K on InGaAs2(110)
functional: r2SCAN with HSE06 band edges
remark: this method failed a lab check: a barrier's change between two contacts on one III–V crystal; this method failed a lab check: a barrier's change between two nitrides or other such compounds on Si or Ge
electron barrier: -0.304 eV
hole barrier: 0.823 eV

film of TbAs (100) (Fm-3m) on GaAs (110) (F-43m)
functional: r2SCAN+rVV10 with HSE06 band edges
remark: this method failed a lab check: a barrier's change between two metals on one substrate; 4f levels left out
electron barrier: 0.739 eV
hole barrier: 0.567 eV

amorphous Nb0.7Mg0.3O2.05 on GaN
functional: r2SCAN with hybrid band edges
remark: a learned potential made the glass; this method failed a lab check: barrier for electrons
electron barrier: 1.03 eV

film of YMg (110) (Pm-3m) on YAlO3 (001) (Pnma)
functional: r2SCAN+rVV10 with HSE06 band edges
remark: this method failed a lab check: a barrier's change between two metals on one substrate
electron barrier: 2.69 eV
hole barrier: 4.67 eV

film of Be (10-10) (P63/mmc) on LaVO4 (001) (P21/c)
functional: r2SCAN+rVV10 with HSE06 band edges
remark: this method failed a lab check: a barrier's change between two metals on one substrate
electron barrier: 0.618 eV
hole barrier: 4.50 eV

film of MoP (0001) (P-6m2) on BaO (100) (Fm-3m)
functional: r2SCAN+rVV10 with HSE06 band edges
remark: this method failed a lab check: a barrier's change between two metals on one substrate
electron barrier: 0.147 eV
hole barrier: 3.08 eV

film of TiTe2 (0001) (P-3m1) on AlGaAs2 (112) (P-4m2) [zincblende (110)]
functional: r2SCAN+rVV10 with HSE06 band edges
remark: this method failed a lab check: a barrier's change between two metals on one substrate
electron barrier: 1.19 eV
hole barrier: 0.564 eV

CaWO4 (001) with a Cu3Au (111) overlayer
functional: r2SCAN+rVV10 with HSE06 band edges
electron barrier: 1.55 eV